Crystal & Symmetry & Theory & Remark & Result \\
\hline
Sr₆Ge & P4/nmm, no. 129 & r2SCAN meta-GGA & the magnetic order is undecided & magnetic moment 0.02 μB/atom \\
La₂NiO₅ & P2₁/c, no. 14 & r²SCAN+U & - & density ρ 6.63 g/cm³; decomposition energy (negative if stable) 64 meV per atom; density of states at the Fermi level 0.29 per eV per atom \\
YMoN₂ & Pnma, no. 62 & the learned potential PET-MAD, at its own relaxed structure and not DFT's & - & mean atomic volume of the MLFF-optimized structure 12.13 Å³ per atom; formation energy ΔE_f with structures relaxed and evaluated by a machine-learned interatomic potential -1.293 eV atom⁻¹; energy relative to competing phases from a machine-learning potential at its own optimized geometries -39 meV per atom \\
MnCoNi₃Be₂Si & P4̄m2, no. 115 & r2SCAN meta-GGA & - & shear modulus μ 108 GPa; Young's modulus E 273 GPa \\
CoIn2Te4 & P3m1 & r²SCAN+rVV10 & the magnetic order is undecided & magnetic moment 0.00 μB/atom \\
ScNb₂Pd & P4mm, no. 99 & r2SCAN meta-GGA & - & density ρ 7.66 g/cm³; decomposition energy (negative if stable) 251 meV per atom; cohesive energy (E_coh) 5.45 eV atom⁻¹; density of states at the Fermi level 0.71 per eV per atom \\
BPF₆ & P1, no. 1 & r²SCAN+rVV10 & - & density ρ 2.35 g/cm³; decomposition energy (negative if stable) 17 meV per atom; cohesive energy (E_coh) 4.66 eV atom⁻¹ \\
FeSi₃P₅ & P1, no. 1 & r²SCAN+rVV10 & - & ΔE_f -0.23 eV atom⁻¹ \\
Sr5VSb4 & Cmc21 & r2SCAN meta-GGA & the magnetic order is undecided & maximum atomic magnetic moment μ_max 2.43 μB; μ_0M_s 0.09 T; magnitude of the spin polarization at the Fermi level 100 %; E(lowest non-FM order) − E(FM) 3 meV per magnetic atom \\
Mn₃SiB(202̄3) & P6̄m2, no. 187 & r2SCAN meta-GGA & - & surface energy per unit area 1.74 J m⁻² \\
AsCl₅(301) & P4/nmm, no. 129 & r²SCAN+rVV10 & - & valence band maximum below the vacuum level 6.88 eV \\
NiWSiO₆ & P2, no. 3 & r²SCAN+U & - & average volume per atom 11.8 Å³ per atom \\